| compound | system | functional | remark | result |
|---|---|---|---|---|
| CH3CO* dissociation to CH3C* + O* at the (111) surface of molybdenum | - | rev-vdW-DF2 | this method missed its lab check | activation barrier from the adsorbed reactant 0.37 eV |
| elementary step SiF4* → SiF3* + F* on Si-terminated MoSi2(10-11) (hexagonal phase) | - | RPBE//rev-vdW-DF2 | - | activation barrier from the adsorbed reactant 1.17 eV; energy of the transition state relative to the gas-phase reactant 1.25 eV |
| reaction CCHC* → CHC* + C* on Rh(111) precovered with 4.0 CO per nm² | supercell area of 1.01 nm² | RPBE//rev-vdW-DF2 | - | activation barrier from the adsorbed reactant 1.36 eV; reverse activation barrier from the separately adsorbed products 1.00 eV; energy of the transition state less that on the clean surface, both relative to the gas 0.22 eV |
| reaction Ru(C2H5)Cp(CO)2* → RuCp(CO)2* + C2H5* on Ru(0001) precovered with 1.9 (Cp) per nm² | supercell area of 1.59 nm² | rev-vdW-DF2 | this method missed its lab check on clean surfaces' barriers | activation barrier from the adsorbed reactant 0.70 eV; energy of the transition state relative to the gas-phase reactant -2.10 eV; energy of the transition state less that on the clean surface, both relative to the gas 0.27 eV |